First-principles data

HSE06 on r2SCAN+rVV10 geometries gives antipolar orthorhombic (Pbca) Hf0.5Zr0.5O2 with Ce on 12.5% of the cation sites (clamped to the polar phase's (111) plane at 0% biaxial strain, in its own lowest orientation, one quasi-random Hf14Zr14Ce4O64 cell) (remark: not checked against measurements) an E_HOMO − E_HOMO(polar Pca2_1 film), anion-aligned of -0.10 eV and a conduction band minimum relative to that of the polar Pca21 film (aligned at the anions) of -0.01 eV.